Computed values

monoclinic zirconium dioxide, (Nb_{Zr} + Ge_{Zr}) complex, charge 0, spin 1/2, about C1 symmetry, nucleus: O with 1 Ge at 1.84 Å and 2 Zr at 2.12 to 2.16 Å, 1.84 Å from the atom with the most spin
functional: HSE
remark: this charge is never the stable one
¹⁷O A_iso: -67.5 MHz
anisotropic ¹⁷O hyperfine coupling constant b (A∥ = a + 2b): -13.4 MHz
eQV_zz/h at the ¹⁷O nucleus: -4.64 MHz
electric field gradient asymmetry parameter: 0.38
Voronoi spin population of the atom: 0.082 electrons
net s-electron spin within the atom's projector augmented-wave sphere: 0.008 electrons

C dangling bond (backed by three Si, a C adatom over a second-layer C) near the interface of SiO2 on the polar faces of 4H-SiC (model 2), 0.5 Å into the amorphous SiO2 from interface 1, the Si face, (0001), of 4H-SiC against SiO2, total charge 0, reaction: C• + H2 → C-H + H
functional: HSE
remark: one path at one site in one model; the released atom ends up bonded, not free; this method missed its lab check
initial-state energy relative to the isolated neutral dangling bond and gas-phase H2: 0.50 eV
energy of the transition state with respect to the neutral dangling bond plus free H2: 0.71 eV
energy of the reaction-path end point relative to the neutral dangling bond and H2 at infinite separation: -2.23 eV

rhombohedral LaAlO3 [R-3c], N on O's site next to Si on Al's site, charge 0, C1 symmetry, local vibrational mode: the only one, mainly a stretch of Si-N
functional: r²SCAN
remark: its lab check passed, but had no case like this
Δω_harm (²⁸Si→³⁰Si at defect Si): -2.0 1/cm
harmonic ¹⁴N → ¹⁵N isotope shift for the defect N atom: -21.1 1/cm

reaction MoCp2Cl2* → MoCp2Cl* + Cl* on Mo(110) precovered with 9.1 NH per nm², 1.75 nm² cell
functional: harmonic transition-state theory on r²SCAN+rVV10//rev-vdW-DF2
remark: the same calculation in rev-vdW-DF2 missed its lab check on clean surfaces' barriers; the layer has a lower arrangement that the search missed; the layer rearranges into a higher form than its reference, and a lower one may exist; any barrier to entering the layer is left out; may be too fast, as any rise to the separated fragments isn't counted
log10 of the unblocked reaction probability per gas-surface encounter at 300 °C (no blocking by the layer): 0.0

solid C15H30N3S6Sb (SMILES CCN(CC)C(=S)[S][Sb]([S]C(=S)N(CC)CC)[S]C(=S)N(CC)CC), molecular crystal, space group P21/c, 4 formula units per primitive cell, an ordered model of a disordered crystal
functional: PBE0-D4//rev-vdW-DF2
remark: the same calculation in rev-vdW-DF2 missed its lab check on differences between like compounds; melting and decomposition are ignored; a very soft mode may overstate the entropy and pressure
log10 of the 25 °C saturation vapor pressure in Pa: -11.0
log10 of the 275 °C saturation vapor pressure in Pa: 3.1
log10 of the 325 °C saturation vapor pressure in Pa: 4.5
log10 of the 375 °C saturation vapor pressure in Pa: 5.7
sublimation point at 1 Torr: 517 K

reaction AlCpCl2* → AlCpCl* + Cl* on Al/Cu-terminated θ-CuAl2(101)
functional: RPBE//rev-vdW-DF2
intrinsic activation energy of the surface step, from the adsorbed reactant: 0.01 eV
apparent activation barrier, referenced to the gas-phase reactant: -0.41 eV

Si3H8 on the Si-terminated CoSi2(111) surface bearing 1.3 N,N′-diisopropylacetamidinate ligands per nm², 1.49 nm² cell, iPr-amd: N,N'-diisopropylacetamidinate
functional: rev-vdW-DF2
remark: this method missed its lab check on clean surfaces
Ead (negative = bound): -0.40 eV

lone Fe ad-atom on Rh(100)
functional: r²SCAN+rVV10
remark: this method missed its lab check on metal adatoms; the program warned about an electronic state
E_ads (vs. isolated atom, negative = bound): -4.922 eV

bare β-Ga2O3(010), surface Ga atom (bonded to 5 O, and to O of the adsorbate; 1.6 Å below the adsorbate-free surface's top heavy atom) beside intact adsorbed acetic acid, coverage 0.73 per nm²
functional: r²SCAN+rVV10
remark: the surface is metastable, as it has a lower form; at best metastable, as a reacted form is lower; a bond of the surface opens
smallest bonded Ga–O distance: 1.89 Å
length of the longest gallium–oxygen bond: 2.13 Å
d(Ga–O_ads): 2.27 Å

HfZrO4 [Pc], vacancy of Hf, net spin 0 μB at charge -2 and 1 μB at charge -3, in a metastable form at charge -3
functional: r²SCAN
remark: one charge is never the lowest (negative U)
mass-weighted structural difference ΔQ = (Σ mi ΔR_i²)^½ between charge states -2 and -3: 5.48 amu^½ Å
maximum atomic displacement between charge states -2 and -3: 1.02 Å

hydroxylated α-cristobalite SiO2(101) (single silanols, 4.9 OH/nm²), reaction B-O-H* + Sn(NMe2)4 → B-O-Sn(NMe2)3* + HNMe2 (next cycle's ligand exchange; following O-H* + BCl3 → O-BCl2* + HCl and then O-BCl2* + H2O → O-BCl(OH)* + HCl and then O-BCl(OH)* + H2O → O-B(OH)2* + HCl; the grafted B is bonded to one O of the surface), 1.63 nm² cell
functional: HSE06-D3(BJ)//r²SCAN+rVV10
theoretical thin-slab Eg including surface states prior to reaction: 7.70 eV
energy of the slab's highest occupied state with respect to vacuum prior to reaction: -8.98 eV
E_LUMO − E_vac of the slab before reaction: -1.28 eV
theoretical electronic gap of the thin slab model with its surface states in the TS structure: 4.55 eV
theoretical E_gap (thin slab, incl. surface states, after reaction, any gas product removed): 4.63 eV
position of the slab's highest filled level on the vacuum scale following the reaction and release of any volatile product: -6.01 eV

H-terminated Ge(100)-(2×1) (one H per dimer atom), etch step (*Ge)2(*GeH)Ge(CH3) + HF(g) → (*Ge)2GeF(CH3) + *GeH2 (HF breaking the Ge-Ge dimer bond), 1.28 nm² cell
functional: transition-state theory on HSE06-D3(BJ)//r²SCAN+rVV10 with a ωB97M-V cluster correction
remark: r2SCAN+rVV10 missed its lab check on barriers
decadic logarithm of the barrier-crossing frequency per vacant site in s⁻¹ from the gas at 1 Torr and 25 °C: -19.2
decadic logarithm of the barrier-crossing frequency per vacant site in s⁻¹ from the gas at 1 Torr and 250 °C: -9.6
decadic logarithm of the barrier-crossing frequency per vacant site in s⁻¹ from the gas at 1 Torr and 600 °C: -4.5
log10 of the rate constant in s⁻¹ for reaction from the adsorbed state at 25 °C: -12.4